Formula	Space group	Case	Theory	Remark	Result
C2GeSi13	Cm, no. 8	neutral Si vacancy defect (Vac_Si) (site 3 of 10), 32-atom supercell	DFT (r2SCAN)	-	average outward displacement of the defect's nearest neighbors -0.439 Å; displacement d_max of the most displaced host atom 0.952 Å
Pd4Sc2YZn(11-20)	R-3m, no. 166	6.8 Å thick film	PET-OMAD-S (machine-learned potential)	-	surface energy per unit area 1.22 J/m2
PdTi	P4/mmm, no. 123	Cu substituting for Pd (Cu_Pd), site fraction 1/16	SevenNet-0 (machine-learned potential)	-	substitution energy E_sub 0.90 eV
copper(II) aluminate spinel	-	neutral Cu vacancy defect (Vac_Cu), 28-atom host supercell, chemical potentials taken from the elemental phases	N12	doubtful: it includes the strain energy of another functional's geometry	E_f 3.46 eV
Au3BaIn2Tl	Pm, no. 6	-	DFT (r2SCAN)	-	compression modulus 61 GPa
C11b molybdenum digermanide	-	Mn substituting for Ge (Mn_Ge), dopant: Mn, 10%	OFR2	-	DOS within ~0.4 eV of EF 0.336 states/eV per atom; DOS spin polarization near EF 29.98 %; total magnetic moment per cell 3.293 μB; maximum spin magnetic moment on a single atom 3.445 μB
Br6GeSbTl(11-20)	P312, no. 149	14.3 Å thick film	DFT (PBEsol)	-	E_vac − E_CBM 4.01 eV
Mg14NiSn	P-6m2	neutral B interstitial, 32-atom cell, from the pure elements	rMS-RPBEl	doubtful: it includes the strain energy of another functional's geometry	E_f 1.09 eV
BaHgS4Sn	Ama2, no. 40	K substituting for Ba (K_Ba), site fraction 1/4	DFT (r2SCAN)	-	substitution energy E_sub 3.87 eV
Ag5BiSc6	Immm, no. 71	neutral Sc vacancy defect (Vac_Sc) (next to 7 Ag, 1 Bi and 6 Sc), 24-atom host supercell, chemical potentials taken from the elemental phases	PET-OMAD-S (machine-learned potential)	-	E_f 1.72 eV
CaO6Ra2W	Fm-3m, no. 225	-	MS0	doubtful	directionally averaged hole effective mass (harmonic mean) 2.366 m_0
YAuO2	R-3m	(11-20) surface, 12.4 Å film	hybrid DFT (HSE06)	doubtful: it includes the strain energy of another functional's geometry	surface energy per unit area 0.96 J/m2
Au4Cu4In(100)	I4/m, no. 87	8.0 Å thick film	DFT (PBEsol)	-	WF 4.52 eV
In2Pt3	P63/mmc, no. 194	Na substituting for In (Na_In) (site 2 of 3), site fraction 1/16	DFT (r2SCAN)	-	DOS within ~0.4 eV of EF 0.291 states/eV per atom
HfZr5Sn2Ge	Amm2	-	SevenNet-0 (machine-learned potential)	-	atomic volume 22.3 A^3/atom
Hf2N7TiZr4	Cm, no. 8	neutral Zr vacancy defect (Vac_Zr) (site 4 of 4), 42-atom host supercell, chemical potentials taken from the elemental phases	DFT (r2SCAN)	-	E_f 2.44 eV
MoPtNi6	Fmmm	-	DFT (r2SCAN)	-	unit-cell parameter a 5.212 Å; lattice constant b 7.052 Å; c-axis length 10.16 Å; mass per unit volume 11.44 g cm⁻³; mean NN distance 2.475 Å; mean interatomic distance between molybdenum and its 12 nearest neighbouring atoms 2.559 Å
Co4Ga3Ge(110)	P4/mmm, no. 123	6.0 Å thick film	DFT (r2SCAN)	doubtful	surface energy per unit area 1.43 J/m2
Ga2GeO6Si	P31m, no. 157	-	DFT-LDA	doubtful	directionally averaged hole effective mass (harmonic mean) 1.036 m_0
Al5Mo2Ru	P4/mmm, no. 123	neutral Al antisite on the Mo site (Al_Mo) (next to 12 Al), 32-atom supercell	DFT (PBEsol)	-	DOS within ~0.4 eV of EF 0.682 states/eV per atom
Mo2Se5Ta2Te3	P3m1, no. 156	-	r2SCAN+rVV10	-	DOS within ~0.4 eV of EF 0.277 states/eV per atom; DOS spin polarization near EF -4.24 %; maximum spin magnetic moment on a single atom 0.430 μB
Ni3Sn	I4/mmm, no. 139	Pb substituting for Sn (Pb_Sn), site fraction 1/8	DFT (PBEsol)	-	substitution energy E_sub 1.37 eV
AlBaSi2Zn	I-4m2, no. 119	neutral Al vacancy defect (Vac_Al), 25-atom host supercell, chemical potentials taken from the elemental phases	optPBE-vdW	doubtful: it includes the strain energy of another functional's geometry	E_f -0.22 eV
GeSi2Sn2	P1, no. 1	P substituting for Sn (P_Sn) (site 2 of 4), site fraction 1/12	hybrid DFT (HSE06)	doubtful: it includes the strain energy of another functional's geometry	substitution energy E_sub 0.58 eV